Compound & Symmetry & Case & Method & Remark & Result \\
\hline
Cu3Ni2Ru2 & R3m & - & DFT (r2SCAN) & - & unit cell dimension a 2.580 Å; lattice parameter c 43.53 Å \\
rhombohedral Sb & R-3m & Y substituting for Sb, 1.85% Y & DFT-PBEsol & - & N(E) within ~0.4 eV of EF 0.249 states/eV per atom \\
Co5FeGa4(110) slab & P4/mmm & 4.0 Å film & DFT (r2SCAN) & doubtful & WF 4.7 eV \\
Al2As3In(010) slab & Cc & 18.5 Å film & r2SCAN+D4 & - & ionisation energy 5.4 eV \\
D022 Al3V & - & Au at the Al position (site 2 of 2), 1 in 27 & DFT-PBEsol & - & N(E) within ~0.4 eV of EF 0.379 states/eV per atom \\
Nb3S4 & P63/m & - & GFN1-xTB (tight binding) & - & N(E) within ~0.4 eV of EF 0.954 states/eV per atom \\
Ca2Ge3Pd4Sn & C222 & - & DFT (LDA) & - & N(E) within ~0.4 eV of EF 0.468 states/eV per atom \\
CSi3 & P-4m2 & - & GFN1-xTB (tight binding) & - & cell volume per atom 16 A^3/atom \\
Pt4SSe4Te3 & Cm & - & BEEF-vdW & - & N(E) within ~0.4 eV of EF 0.309 states/eV per atom \\
4H-Ag & P6_3/mmc & - & AM05 & - & N(E) within ~0.4 eV of EF 0.283 states/eV per atom \\
BiIn3Te4 & I4/mmm & - & DFT-PBEsol & - & N(E) within ~0.4 eV of EF 0.468 states/eV per atom \\
InSnTa6 & Pm-3 & - & DFT-PBEsol & - & formation enthalpy 0.0 eV per atom \\
MoNb3TaW3 & R3m & neutral Mo-on-Nb antisite (next to 6 Nb and 2 W), 32-atom cell, from the pure elements & MACE-MPA-0 (machine-learned potential) & - & ΔEf -0.1 eV \\
S3Se2Te3Zn8 & Pm & Sb at the Se position (site 2 of 2), 1 in 4 & mBEEF & doubtful & total spin moment per cell 0.334 Bohr magnetons; maximum site-projected spin moment 0.079 Bohr magnetons \\
At2Pb & R-3m & atomically thin sheet, 1 layer & hybrid DFT (HSE06) & - & conduction band minimum below the vacuum level 3.7 eV \\
LiRhSe2(10-10) slab & P-3m1 & 9.8 Å film & hybrid DFT (HSE06) & - & conduction band minimum below the vacuum level 5.1 eV \\
B4InSb5 & Cm & - & HSEsol & - & N(E) within ~0.4 eV of EF 0.105 states/eV per atom \\
ordered WS1.5Te0.5 & C2/m & atomically thin sheet, 3 layers & r2SCAN+SOC & - & theoretical bandgap energy 0.9 eV \\
ZnV2O6 & Amm2 & neutral O vacancy (1-fold site), 36-atom cell & DFT-PBEsol & doubtful: the moment doesn't fit the electron count, so bands are partly filled on this k-mesh & total spin moment per cell 1.792 Bohr magnetons; maximum site-projected spin moment 0.812 Bohr magnetons \\
AuCa2Ga & P4/mmm & neutral Ga vacancy, 32-atom cell, from the pure elements & DFT-PBEsol & doubtful & ΔEf 1.0 eV \\
Sc2PdCuAl4 & Amm2 & (110) surface, 8.8 Å film & optB86b-vdW & doubtful: it includes the strain energy of another functional's geometry & E_surf 2.0 J/m² \\
Pt4Rh(110) slab & I4/m & 4.4 Å film & SOGGA & - & N(E) within ~0.2 eV of EF 2.226 states/eV per atom \\
Cr4Te8V & P-3m1 & Sb at the Te position (4-fold site), 1 in 16 & DFT-PBEsol & - & N(E) within ~0.4 eV of EF 0.564 states/eV per atom; spin polarization near EF 53.94 %; total spin moment per cell 24.7 Bohr magnetons; maximum site-projected spin moment 2.965 Bohr magnetons \\
NSc2SnTi & P4/mmm & vanadium at the Sc position, 1 in 12 & hybrid DFT (HSE06) & - & N(E) within ~0.4 eV of EF 0.411 states/eV per atom; spin polarization near EF -3.80 %; total spin moment per cell 8.079 Bohr magnetons; maximum site-projected spin moment 2.131 Bohr magnetons \\
CoGe2Ni & Pmn2_1 & - & AM05 & doubtful: it includes the strain energy of another functional's geometry & formation enthalpy -0.3 eV per atom \\
FeLa2OsSi4 & Pm & - & DFT-PBEsol & - & N(E) within ~0.4 eV of EF 0.615 states/eV per atom \\
NaORb(100) slab & P4/nmm & 4.0 Å film & hybrid DFT (HSE06) & - & avg. NN distance rNN 2.391 Å; geometric slab thickness excluding atomic radii 2.869 Å; shortest interatomic distance 2.264 Å \\
GaHPRb(11-20) slab & P3m1 & 5.9 Å film & r2SCAN+D3(BJ) & - & ionisation energy 3.7 eV \\
AgGe4La2Pd3 & P-4m2 & neutral Pd vacancy (4-fold site), 30-atom cell, from the pure elements & DFT (r2SCAN) & - & ΔEf 1.8 eV \\
NbRu2Ta2W(100) slab & Cmmm & 4.4 Å film & DFT (r2SCAN) & - & theoretical bandgap energy 0.0 eV \\
LiLuTe2(11-20) slab & R-3m & 6.3 Å film & r2SCAN+SOC & doubtful: it includes the strain energy of another functional's geometry & E_surf 0.7 J/m² \\
IrNi5 & P-62m & - & MACE-MPA-0 (machine-learned potential) & - & cell volume per atom 12 A^3/atom \\